DFT results

HSE12s run on cubic NiGe (space group P213, cubic), on the lattice of NiSi finished: min. optical phonon freq. at Γ (imag. as negative) = 107.0 cm-1
DFT (PBEsol) run on SnSi7 (space group Pmm2) finished: transverse sound velocity vt of the polycrystalline aggregate = 4.216 km/s, ΘD (elastic) = 499.8 K